Calculated properties

formula; symmetry; system; theory; remark; result
β-Si3N4; P6_3/m; hafnium–silicon complex (HfSi–SiN), charge +4, Cs symmetry, local vibrational mode: the 3rd highest of 4 found about its light atoms, mostly of atoms other than the defect's Si, in a phonon gap; DFT-r2SCAN; "further local modes may be missing; may lie within the host's longitudinal optical band"; "fractional contribution to the mode's kinetic energy from the larger contributor of 2 nitrogen atoms 1.75 Å from the defect's silicon 0.26; fraction of the mode's kinetic energy on an N atom 1.75 Å from the defect's Si (smaller fraction of 2 such atoms) 0.22; normalised kinetic energy distribution (KED) weight of the N atom contributing more to the mode out of 2 nearby 0.11; normalised kinetic energy distribution (KED) weight of the N atom contributing less to the mode out of 2 nearby 0.11"
O adatom on amorphous SiO2 with 4.1 OH/nm²; -; coverage 0.69 per nm²; rev-vdW-DF2//r2SCAN+rVV10; "the same calculation in r2SCAN+rVV10 missed its lab check; distant slab atoms move, so it may depend on the cell's size; one small patch, and a learned potential made the glass; the surface is metastable, as it has a lower form; a bond of the surface opens"; "Ead (negative values indicate attraction to the surface) -2.23 eV; adsorption energy relative to ½ O2 0.85 eV"
wurtzite GaN; -; chromium-on-gallium substitution (CrGa), in its lowest form at each charge; HSEsol; not checked against measurements; "ε(+1/0) − Ev 2.10 eV; pressure coefficient of ε(+1/0) − EV 11 meV/GPa; pressure derivative of the (+1/0) level depth below the conduction-band minimum 25 meV/GPa"
tetragonal Os2Al3; I4/mmm; antisite disorder, long-range order parameter 0.75, where 1 is ordered and 0 random, begun with parallel moments; DFT-PBEsol; -; "root mean square deviation (RMSD) of atomic positions from the lattice sites 0.19 angstrom; largest principal strain against the perfect crystal at equal volume (in any cell, uncertain by up to 2 points) 2.0 %"
HfI3; P63/mcm; -; optB88-vdW//rev-vdW-DF2; "not checked against measurements; has imaginary modes"; enthalpy of formation at 298 K from solid Hf and I2 gas at 1 bar (harmonic approximation) -1.219 eV/atom
Ga2O3 in the amorphous phase; -; "Ga atom (bonded to 6 O; to 5 O without the defect; 3.98 Å from the defect) at an O vacancy (charge +2; the missing O was bonded to 3 Ga; nearest metals Ga at 2.1 Å, Ga at 2.4 Å, Ga at 3.0 Å, Ga at 3.2 Å and Ga at 3.5 Å)"; HSE06 on r2SCAN geometries; "such values missed their lab check; a learned potential made the glass; the structure isn't a minimum in HSE06; includes a lasting rearrangement of the glass"; ⁷¹Ga quadrupole coupling C_Q (eQV_zz/h) 18.2 MHz
B2 TiRe; -; (111) top surface, current in that plane and perpendicular to [10-1], single crystal with fully diffuse surfaces; r2SCAN + a Boltzmann size-effect model; "not checked against measurements; its bulk resistivity comes from a calculation that missed its lab check"; "thin-film resistivity at 295 K and 5 nm thickness 12.7 uOhm cm; thin-film resistivity at 295 K and 10 nm thickness 9.73 uOhm cm; thin-film resistivity at 295 K and 20 nm thickness 8.12 uOhm cm"
(110) facet of body-centred cubic W with 7.9 F atoms per 100 Å² placed on it at random and then annealed; -; mean of 2 samples, 114 Å² surface cell; DFT-r2SCAN; not checked against measurements; "fraction of reflected electrons with conserved in-plane wavevector 0.55; electron band-switching probability on reflection 0.27"